Calculated properties

* Cu2InAlSe4 in Aem2: DFT (PBEsol) formation energy -0.5 eV/atom
* CdHg2Se3 in F222: PET-OMAD-S (machine-learned potential) (remark: doubtful: it relaxed to a cell whose proportions differ from the given one's by over 8%) formation energy -0.1 eV/atom
* Sn2GeC in I-42d: r2SCAN meta-GGA formation energy 0.5 eV/atom
* Cu4Cl2IBr in I-4: AM05 (remark: doubtful: it includes the strain energy of another functional's geometry) formation energy -0.2 eV/atom
* Na3SF in Pm-3m: DFT (PBEsol) formation energy -1.7 eV/atom
* InAlPAs in Cm: r2SCAN meta-GGA formation energy -0.5 eV/atom
* ZnNiO2 in Pmmm: AM05 (remark: doubtful: it includes the strain energy of another functional's geometry) formation energy -1.0 eV/atom
* KAuSe2 in P4/mbm: SevenNet-0 (machine-learned potential) formation energy -0.6 eV/atom
* Hf2TaSi2Ge in Cmmm: r²SCAN+SOC formation energy -0.4 eV/atom
* VNi in Pm-3m: HSE06 hybrid DFT formation energy -0.2 eV/atom
* TiZrCr in Imma: OFR2 (remark: doubtful: it includes the strain energy of another functional's geometry) formation energy 0.1 eV/atom
* Ti2Ir2Zn in P4/mbm: DFT (PBEsol) formation energy -0.6 eV/atom
* C5H12Se4 in I-4: DFT-LDA (remark: doubtful: it includes the strain energy of another functional's geometry) formation energy 0.0 eV/atom
* In5PBi2Sb2 in I-4m2: r2SCAN meta-GGA formation energy -0.2 eV/atom
* TiMo3Si2C6 in P3m1: vdW-DF-cx (remark: doubtful: it includes the strain energy of another functional's geometry) formation energy 0.2 eV/atom
* ScAg4Sn in F-43m: r²SCAN-L formation energy 0.0 eV/atom
* BaSrPt2O6 in P3m1: r2SCAN meta-GGA formation energy -1.7 eV/atom
* LaRuZn4 in F-43m: OFR2 formation energy -0.2 eV/atom
* LiPtNiGa in F-43m: PET-OMat-S (machine-learned potential) formation energy -0.6 eV/atom
* MgGdPd4In2 in R-3m: MACE-MPA-0 (machine-learned potential) formation energy -0.7 eV/atom
* Nb2P3 in Cmcm: PET-MAD-S 1.6 (machine-learned potential) formation energy -0.6 eV/atom
* Sr9Te2SeC9 in P-62m: DFT (PBEsol) formation energy -0.5 eV/atom
* HfRh6Ga in P4/mmm: DFT (PBEsol) formation energy -0.5 eV/atom
* Ga5NAs3P in R3m: r2SCAN meta-GGA formation energy -0.3 eV/atom
* VMo2Se6 in P-31m: r²SCAN+rVV10 formation energy -0.6 eV/atom
* Hf2SiGe3 in C2: OFR2 (remark: doubtful: it includes the strain energy of another functional's geometry) formation energy -0.5 eV/atom
* H4NI phase III: PET-OMAD-S+D3(BJ) (machine-learned potential) formation energy -0.6 eV/atom; vs lab value: H4NI (Fm-3m): formation enthalpy = -201.4 kJ/mol (298 K)
* TiTa3C2 in C2/m: rVV10 (remark: doubtful: it includes the strain energy of another functional's geometry) formation energy -0.6 eV/atom
* Nb2VSiGe5 in C2: LAK (remark: doubtful: it includes the strain energy of another functional's geometry) formation energy -0.2 eV/atom
* TaAgCu in P4/nmm: DFT (PBEsol) formation energy 0.1 eV/atom
* SrAgTeBr in P4/nmm: r2SCAN meta-GGA formation energy -1.4 eV/atom
* Li3PSSe3 in Cm: PET-OMAD-S (machine-learned potential) formation energy -0.8 eV/atom